r2SCAN+rVV10 run on SrRuSb2 (space group P4/nmm, tetragonal) finished: reflectance at 450 nm = 46 %, reflectance at 550 nm = 46 %, reflectance at 633 nm = 55 %, reflectance at 650 nm = 56 %
r2SCAN+U run on Cu3ZnNi4O12 (space group Im-3, cubic) finished: reflectance at 450 nm = 34 %, reflectance at 550 nm = 29 %, reflectance at 633 nm = 33 %, reflectance at 650 nm = 34 %
r2SCAN run on Cu3Ag4 (space group I4mm, tetragonal) finished: reflectance at 450 nm = 60 %, reflectance at 550 nm = 75 %, reflectance at 633 nm = 89 %, reflectance at 650 nm = 91 %
r2SCAN run on InNb6Te3Se5 (space group P-6, hexagonal) finished: reflectance at 450 nm = 42 %, reflectance at 550 nm = 44 %, reflectance at 633 nm = 45 %, reflectance at 650 nm = 45 %
r2SCAN run on Sr2ZrPt4Sn3 (space group P-4m2) finished: reflectance at 450 nm = 44 %, reflectance at 550 nm = 50 %, reflectance at 633 nm = 45 %, reflectance at 650 nm = 46 %
r2SCAN run on La4Pd2Ag5 (space group P2/m) finished: reflectance at 450 nm = 42 %, reflectance at 550 nm = 49 %, reflectance at 633 nm = 56 %, reflectance at 650 nm = 57 %
r2SCAN run on Sc2AgSe (space group Cmcm, orthorhombic) finished: reflectance at 450 nm = 35 %, reflectance at 550 nm = 35 %, reflectance at 633 nm = 46 %, reflectance at 650 nm = 49 %
r2SCAN+rVV10 run on La8AsSe3S4 (space group R-3m) finished: reflectance at 450 nm = 20 %, reflectance at 550 nm = 11 %, reflectance at 633 nm = 33 %, reflectance at 650 nm = 42 %
r2SCAN run on Sc5Rh4Pt (space group P4/mmm, tetragonal) finished: reflectance at 450 nm = 28 %, reflectance at 550 nm = 46 %, reflectance at 633 nm = 58 %, reflectance at 650 nm = 60 %
r2SCAN+rVV10 run on ZrTiTe4 (space group C2/m) finished: reflectance at 450 nm = 34 %, reflectance at 550 nm = 31 %, reflectance at 633 nm = 37 %, reflectance at 650 nm = 40 %
r2SCAN run on U3Fe2Ge7 (space group Cmmm, orthorhombic) finished: reflectance at 450 nm = 47 %, reflectance at 550 nm = 48 %, reflectance at 633 nm = 53 %, reflectance at 650 nm = 54 %
r2SCAN run on LaNi4Ga6 (space group P-6m2) finished: reflectance at 450 nm = 47 %, reflectance at 550 nm = 54 %, reflectance at 633 nm = 63 %, reflectance at 650 nm = 65 %
r2SCAN run on RuAl8 (space group I4/mmm, tetragonal) finished: reflectance at 450 nm = 65 %, reflectance at 550 nm = 67 %, reflectance at 633 nm = 71 %, reflectance at 650 nm = 71 %
r2SCAN run on Ba2Pd6AlB (space group R-3m) finished: reflectance at 450 nm = 49 %, reflectance at 550 nm = 49 %, reflectance at 633 nm = 51 %, reflectance at 650 nm = 49 %
r2SCAN run on ScAu4In (space group Cmmm, orthorhombic) finished: reflectance at 450 nm = 57 %, reflectance at 550 nm = 56 %, reflectance at 633 nm = 52 %, reflectance at 650 nm = 52 %
r2SCAN run on Pd2Pt3Sn2 (space group C2/m) finished: reflectance at 450 nm = 54 %, reflectance at 550 nm = 58 %, reflectance at 633 nm = 59 %, reflectance at 650 nm = 59 %
r2SCAN run on L21 Zr2TiAl finished: reflectance at 450 nm = 52 %, reflectance at 550 nm = 52 %, reflectance at 633 nm = 49 %, reflectance at 650 nm = 49 %
r2SCAN run on Y3Pt4Sn4 (space group Immm, orthorhombic) finished: reflectance at 450 nm = 42 %, reflectance at 550 nm = 48 %, reflectance at 633 nm = 47 %, reflectance at 650 nm = 47 %
r2SCAN+rVV10 run on La8GeTe4S3 (space group R-3m, rhombohedral) finished: reflectance at 450 nm = 26 %, reflectance at 550 nm = 22 %, reflectance at 633 nm = 20 %, reflectance at 650 nm = 22 %
r2SCAN run on Y3RhIr2Zn3 (space group P-62m, hexagonal) finished: reflectance at 450 nm = 58 %, reflectance at 550 nm = 55 %, reflectance at 633 nm = 56 %, reflectance at 650 nm = 57 %
r2SCAN run on Ni4ZnAl3 (space group P4/mmm, tetragonal) finished: reflectance at 450 nm = 41 %, reflectance at 550 nm = 40 %, reflectance at 633 nm = 47 %, reflectance at 650 nm = 50 %
r2SCAN run on ScRhPdPt (space group Pmmm) finished: reflectance at 450 nm = 60 %, reflectance at 550 nm = 53 %, reflectance at 633 nm = 48 %, reflectance at 650 nm = 49 %
r2SCAN run on Y3PdZn8 (space group R3m, rhombohedral) finished: reflectance at 450 nm = 48 %, reflectance at 550 nm = 57 %, reflectance at 633 nm = 60 %, reflectance at 650 nm = 60 %
r2SCAN run on SrCu6Sn2 (space group P4/mmm, tetragonal) finished: reflectance at 450 nm = 54 %, reflectance at 550 nm = 63 %, reflectance at 633 nm = 63 %, reflectance at 650 nm = 64 %